When a two-dimensional crystal of Al2PBr is calculated with DFT (r2SCAN), the VBM depth below vacuum is 4.98 eV. When a (010)-oriented orthorhombic GaAl4Sb5 surface in Imm2, #44 (film 10.9 angstroms in thickness) is calculated with rev-vdW-DF2, the VBM depth below vacuum is 4.86 eV. When a (100)-oriented tetragonal hafnium titanate surface in P-42_1m, #113 (film 4.8 angstroms in thickness) is calculated with DFT (PBE), the VBM depth below vacuum is 7.78 eV. We ran MS2 on a thin (110)-oriented layer of indium mononitride (approximately 11 Å thick) and found that its VBM depth below vacuum is 5.30 eV. We ran HSE06@PBE on the (11-20) surface of Al2PAs in R3m (4.0 Å film) and found that its VBM depth below vacuum is 6.29 eV. We ran DFT (LDA) on a (110)-oriented orthorhombic IrSbS surface in Pmn2_1, #31 (film 12.1 angstroms in thickness) and found that its VBM depth below vacuum is 5.14 eV. We ran PBE0@PBE on a (11-20)-oriented trigonal CdZnTe2 surface in P3m1, #156 (film 8.8 angstroms in thickness) and found that its VBM depth below vacuum is 6.24 eV. When a two-dimensional crystal of rhombohedral GeSb2Se2Te2 in R3m, #160 (2-layer slab) is calculated with rev-vdW-DF2 (remark: doubtful), the VBM depth below vacuum is 5.24 eV. When a (001)-oriented cubic caesium iodide surface in Fm-3m, #225 (film 11.5 angstroms in thickness) is calculated with DFT (PBEsol), the VBM depth below vacuum is 5.47 eV. Experiment gives CsI (Pm-3m) an ionisation energy of 6.4 eV (photoemission threshold). When a (010)-oriented orthorhombic In2GaAsSb2 surface in Imm2, #44 (film 13.3 angstroms in thickness) is calculated with HSE06+D3(BJ), the VBM depth below vacuum is 4.83 eV. When a two-dimensional crystal of tetragonal tin(II) oxide (1 ML) is calculated with optB88-vdW, the VBM depth below vacuum is 5.23 eV. Experiment gives SnO (P4/nmm) an ionisation energy of 4.65 eV (film, p-type, measured in air, photoelectron spectroscopy in air). We ran HSE06@PBE on a (11-20)-oriented trigonal zinc silicon nitride surface in P3m1, #156 (film 7.6 angstroms in thickness) and found that its VBM depth below vacuum is 6.20 eV.